formula  system  theory  remark  result
Ti impurity at the Σ5 (210)[001] symmetric tilt grain boundary in face-centered cubic Cu  on a Cu site at a distance of 1.7 Å from the grain boundary plane, 1 solute atom per 0.86 nm² of boundary  DFT-r2SCAN  this method missed its lab check  impurity segregation energy with respect to the substitutional position in bulk Cu (negative = attractive) -0.39 eV
Ni segregant at the N-terminated Cu(111)/TiN(111) coincidence interface  solute on the most compressed Cu site, one per 0.66 nm², 4:3 cell match, 30° rotation, TiN strain -2.4% and -2.4%  DFT-r2SCAN  not checked against measurements; an idealized interface, with no sites tried inside the TiN  impurity segregation energy with respect to the substitutional position in bulk Cu (negative = attractive) -0.03 eV
Cl at the coincidence interface of Cu(111) with Ta-terminated WC-type TaN(0001)  one solute atom per 0.66 nm², matched at 4:3 surface cells, rotated by 30°, TaN strained by -0.6% and -0.6%  RPBE  not checked against measurements; an idealized interface, with no sites tried inside the TaN  solute segregation energy to the lowest-energy site from a substitutional site in bulk Cu (negative if bound) -0.54 eV